| crystal | system | functional | remark | result |
|---|---|---|---|---|
| diamond cubic silicon | cobalt at an interstitial site (Co(i)), lowest-energy configuration for each charge state | DFT-HSE06 | the spin is unsure; a charge isn't stable at this strain | ε(+1/0) − E_VBM at ΔV/V = -1.5% (hydrostatic) 1.115 eV; CTL (+1/0) referenced to the valence band edge, -2% in-plane biaxial strain on (001) 1.023 eV; CTL (+1/0) referenced to the valence band edge, +2% in-plane biaxial strain on (001) 0.908 eV; CTL (+1/0) referenced to the valence band edge at -1% strain, uniaxial loading along [110] 1.033 eV; CTL (+1/0) referenced to the valence band edge at +1% strain, uniaxial loading along [110] 1.058 eV |
| wurtzite aluminum nitride | defect pair of a germanium substitutional on aluminum and hydrogen at an interstitial site (Ge(Al)–H(i)), lowest-energy configuration for each charge state | DFT-HSE06 | the pair may not be bound; not checked against measurements | ε(0/-2) − E_VBM at ΔV/V = -1.5% (hydrostatic) 5.209 eV; ε(0/-2) − E_VBM at ΔV/V = +1.5% (hydrostatic) 5.012 eV; CTL (0/-2) referenced to the valence band edge, -2% in-plane biaxial strain on (001) 5.383 eV; CTL (0/-2) referenced to the valence band edge, +2% in-plane biaxial strain on (001) 4.748 eV; Fermi level above EV at which the stable charge state changes between 0 and -2, for the lowest-energy defect orientation at -1% strain under uniaxial stress along [100] 5.164 eV; Fermi level above EV at which the stable charge state changes between 0 and -2, for the lowest-energy defect orientation at +1% strain under uniaxial stress along [100] 5.048 eV |